Simulation summary

Crystal & Space group & Functional & Result \\
\hline
Ga$_2$TeTh$_2$ & R$\bar{3}$m & r2SCAN+rVV10 & mean interband ε2 from 800 to 2500 nm 25 \\
In$_2$MgO$_6$V & P1 & HSE06 & computed least direct gap 2.81 eV \\